Computed values

An In atom (in C2H6In; bonded to 2 C, and to Br of the surface) of reacted InMe3 (split into C2H6BrIn (with Br from the slab, with no bond to the surface) and CH3 (on Si)) on Br-terminated Si(100)-(2×1) (one Br per dimer atom) (coverage 0.85 per nm²) was studied in r2SCAN+rVV10 (remark: other products may be lower), where its shortest In-C bond distance equals 2.14 Å, its maximum In–C bond length equals 2.15 Å, its adsorbate–surface In–Br bond length equals 2.54 Å and its height along the surface normal, measured from the adsorbate-free slab's topmost heavy atom equals 2.9 Å.